Calculated properties

Crystal	Symmetry	Method	Formation energy [eV/atom]
BaNa₂K₂Sb₂	No. 187	r2SCAN+rVV10	-0.8